Computed values

| compound | space group | theory | remark | heat of formation [eV atom⁻¹] |
|---|---|---|---|---|
| YC6 | R-3m, #166 | r2SCAN+SOC | - | -0.13 |
| K2AuBr2Cl2 | Cmmm | optB88-vdW | doubtful: it includes the strain energy of another functional's geometry | -1.41 |